According to r²SCAN+rVV10, V_O near the SiO₂/Si₀.₅Ge₀.₅(001) interface, Si₀.₅Ge₀.₅ strained to Si (0.9 Å into the Si0.5Ge0.5 from interface 1, total charge 0, reaction: among the atoms of Si-Si + NH3, a step that breaks N-H and forms Si-H) (remark: one path at one site in one model; not checked against measurements) has a reaction energy of -0.42 eV.
At the r²SCAN+rVV10//rev-vdW-DF2 level, O₃* dissociation to O₂* + O* at the (111) surface of nickel (remark: the same calculation in rev-vdW-DF2 missed its lab check; a stray imaginary mode, so a lower structure may lie near; it probably has a faster way to split; no saddle, as the path falls straight to the products; further bonds break past the saddle) shows a top of the proposed energy profile, referenced to the adsorbed reactant of 0.00 eV.
At the HSE06 hybrid DFT level, As(S) in Zn₄SeS₃ (P4̄3m, no. 215) (ordered alloy, elemental reference states for all atomic chemical potentials) (remark: not checked against measurements) shows a formation energy (EF = Eg/2) of 2.33 eV, a ground-state defect charge for EF − EV = Eg/2 of -1 e, a defect formation energy ΔHD,q (q = +2, EF = EV) of 2.31 eV, a defect formation energy ΔHD,q (q = +1, EF = EV) of 2.37 eV, a defect formation energy ΔHD,q (q = 0, EF = EV) of 2.82 eV and a defect formation energy ΔHD,q (q = -1, EF = EV) of 3.85 eV.
According to rev-vdW-DF2 on r²SCAN+rVV10 geometries, the reaction La-O + H2 → La-H + H-O of one molecule with one La-O bond in amorphous La2O3 (at one 2.39 Å bond picked for a low transition state and for a low product, with the attacked La bonded to 6 O, and the leaving O to 3 La at angles of 105° and 106° to the bond) (remark: not checked against measurements; a learned potential made the glass; the search is unsure in glasses with a metal) has an energy of the unreacted molecule adjacent to the bond vs. the isolated molecule and guest-free glass of 0.14 eV.